First-principles data

matlockite-type SrClF (space group P4/nmm), point defect O_F / r2SCAN with HSE06 band edges / (+1/+2) level relative to the valence band maximum 0.33 eV / (+1/+2) level's depth below the conduction band minimum 7.04 eV / (0/+1) level relative to the valence band maximum 1.87 eV / (0/+1) level's depth below the conduction band minimum 5.49 eV / (-1/0) level relative to the valence band maximum 2.55 eV / (-1/0) level's depth below the conduction band minimum 4.82 eV
ullmannite-type BiIrS, neutral point defect Va_Bi, bismuth chemical potential at its upper limit / DFT-r2SCAN (remark: ends as S on Bi's site beside a vacancy of S) / energy of formation 3.31 eV
stannite Cu₂CdGeSe₄(110), Se-terminated, with 2 Cu beneath, from the bulk band edges / DFT-r2SCAN / IP 5.57 eV
BiScS2 (space group R-3m), (0001) surface, ending in Bi over S / DFT-r2SCAN / work function 2.98 eV
cadmium aluminum oxide CdAl₄O₇ (space group C2/c), (111) surface plane, Cd-terminated, with Al beneath, from the bulk band edges / DFT-HSE06 / E_vac − E_CBM 3.76 eV
bixbyite Sc₂O₃, point defect As_O / DD-RSH-CAM (remark: further charges may be stable) / (+1/+3) level relative to the valence band maximum 3.53 eV / (+1/+3) level's depth below the conduction band minimum 3.75 eV / (-1/+1) level relative to the valence band maximum 4.50 eV / (-1/+1) level's depth below the conduction band minimum 2.78 eV
wurtzite GaN, P_N–Nᵢ pair / DFT-HSE06 / net spin magnetic moment ms at defect charge +1 0 μB / net spin magnetic moment ms at defect charge 0 1 μB / net spin magnetic moment ms at defect charge -1 0 μB
barium iridium oxide Ba₄IrO₆ (space group R3̄c), (022̄1) surface plane, terminated by a half layer of Ba₂Ir, with O beneath / DFT-r2SCAN / outward displacement of the outermost Ir atoms relative to the slab centre -0.50 Å
orthorhombic LaS₂(100), terminated by a half layer of S, with a half layer of S, LaS, LaS and S beneath, from the bulk band edges / DFT-HSE06 / IP 5.74 eV
ruthenium phosphide RuP (space group Pnma), P–Ru antisite pair, charge: 0 / DFT-r2SCAN / formation energy of a close antisite pair 4.37 eV
BaMgBiF (space group P4/nmm), (100) surface, ending in BaMgBiF over BaMgBiF / r2SCAN+rVV10 / outward displacement of the outermost Ba atoms relative to the slab centre -0.22 Å / outward displacement of the outermost Mg atoms relative to the slab centre -0.09 Å / outward displacement of the outermost Bi atoms relative to the slab centre 0.14 Å / outward displacement of the outermost F atoms relative to the slab centre -0.28 Å
Bi₂(SO₄)₃(100) (space group C2/c), O-terminated, with O beneath, from the bulk band edges / DFT-r2SCAN / IP 8.27 eV
LiCl·H₂O (space group Cmcm), point defect Hᵢ, at the defect's most favorable μ limit / r2SCAN with HSE06 band edges / formation energy at the VBM for charge state +1 -1.41 eV / formation energy at the VBM for charge state -1 6.01 eV
zinc aluminum oxide ZnAl₁₀O₁₆ (space group R3m), (112̄0) surface plane, terminated by a half layer of Al₄O₈, with ZnAl₆O₈ beneath, from the bulk band edges / DFT-HSE06 / IP 8.19 eV
UCr2Al20 (space group Fd-3m), (100) surface, ending in half a plane of Al over Al / DFT-r2SCAN / work function 4.38 eV
TlAlSiO₄ (space group Pnma), point defect Oᵢ / r2SCAN with HSE06 band edges / ZPL (h⁺ capture at q = -1) 2.44 eV / dFC (hole capture, initial charge state -1) 1.83 eV / avg. phonon energy (h⁺ capture at q = -1) 24 meV / lower-bound estimate of the Huang–Rhys parameter S for hole trapping in charge state -1 77.2 / classical activation barrier to radiationless hole capture at a centre of charge -1 0.05 eV
double perovskite Ba₂DySbO₆, point defect Zr_Dy / r2SCAN with HSE06 band edges / N_unpaired (excluding 4f, q = +1) 0.00 / N_unpaired (excluding 4f, q = 0) 1 / N_unpaired (excluding 4f, q = -1) 0.00
ZrCuGeAs (space group P4/nmm), (100) surface, ending in ZrCuGeAs over ZrCuGeAs / DFT-r2SCAN / isotropic surface stress f (tensile positive) 1.1 N/m
Al₄B₆O₁₅ (space group R3) / DFT-r2SCAN / energy above the convex hull 0.0 meV per atom / cohesion energy 6.65 eV per atom / ρ_calc 2.80 g/cm^3
MgCd3O4 (space group P-43m), O vacancy / r2SCAN with HSE06 band edges (remark: further charges may be stable) / (0/+2) level relative to the valence band maximum 1.27 eV / (0/+2) level's depth below the conduction band minimum 0.56 eV
magnesium oxide MgO (space group Fm3̄m), F_O–Va_Mg pair / DFT-HSE06 / (+1/+2) level relative to the valence band maximum 0.01 eV / (+1/+2) level's depth below the conduction band minimum 6.53 eV / (0/+1) level relative to the valence band maximum 0.30 eV / (0/+1) level's depth below the conduction band minimum 6.25 eV / (-1/0) level relative to the valence band maximum 0.75 eV / (-1/0) level's depth below the conduction band minimum 5.79 eV
calcium titanium oxide Ca₂TiO₄ (space group Pnma), point defect N_O, 4c site at fractional coordinates (0.05, 0.25, 0.72), growth optimized for forming this defect / r2SCAN with HSE06 band edges (remark: further charges may be stable) / formation energy ΔEf with the Fermi level at the center of the bandgap 2.30 eV
barium titanium antimonide Ba₄TiSb₄ (space group P4₂/nmc), point defect Te_Sb / r2SCAN+rVV10 with HSE06 band edges / (0/+1) level relative to the valence band maximum 0.82 eV / (0/+1) level's depth below the conduction band minimum 0.26 eV
C₂H₄CdN₈O₂ (space group P1̄), point defect Va_O, 2i site at (0.15, 0.42, 0.7) / DD-RSH-CAM / (0/+2) level relative to the valence band maximum 2.72 eV / (0/+2) level's depth below the conduction band minimum 3.81 eV
V2NiRh3 (space group Cmmm), (110) surface, ending in half a plane of Ni over Rh / DFT-r2SCAN / isotropic surface stress f (tensile positive) 2.8 N/m
Cu₂MgSiSe₂S₂ (space group Fmm2), vanadium incorporated on the Mg sublattice / DFT-HSE06 / (0/+1) level relative to the valence band maximum 0.22 eV / (0/+1) level's depth below the conduction band minimum 2.19 eV
L12 Cu3Au (space group Pm-3m), dilute Sn solute / DFT-r2SCAN (remark: it replaces Au) / ΔH_soln (at solute saturation) 0.57 eV / solute-induced volume change 4.2 Å³ per solute atom
Chevrel-phase DyMo₆S₈(011̄2), S-terminated, with a half layer of S and Mo beneath / DFT-r2SCAN / isotropic surface stress f (tensile positive) 1.0 N/m
C₈H₇NdO₉(010) (space group P1̄), Nd-terminated, with HO₃ beneath / r2SCAN+rVV10 (remark: 4f levels left out) / offset of occupied surface levels above the VB edge 0.51 eV / isotropic surface stress f (tensile positive) 0.6 N/m
BaSi₂O₅ (space group C2/c), point defect Al_Si, 8f lattice site located at 0.24, 0.38, 0.18 / DFT-HSE06 / (-1/0) level relative to the valence band maximum 1.65 eV / (-1/0) level's depth below the conduction band minimum 4.93 eV
zinc-blende InP, Al interstitial migration, q=+1 / DFT-HSE06 / 3D migration barrier 0.88 eV
Ga₂TeS₂ (space group I4₁md), point defect Va_S / r2SCAN+rVV10 with HSE06 band edges / ZPL (h⁺ capture at q = -1) 1.96 eV / dFC (hole capture, initial charge state -1) 0.64 eV / avg. phonon energy (h⁺ capture at q = -1) 17 meV / lower-bound estimate of the Huang–Rhys parameter S for hole trapping in charge state -1 38.3 / classical activation barrier to radiationless hole capture at a centre of charge -1 0.67 eV / emission maximum assuming radiative hole capture by a center of charge -1 1.31 eV